Compound  Symmetry  Case  Method  Density of states within about 0.2 eV of the Fermi level [states/eV per atom]
InCu3O2  R-3m  (0001) surface, 9.7 Å film  RPBE  0.054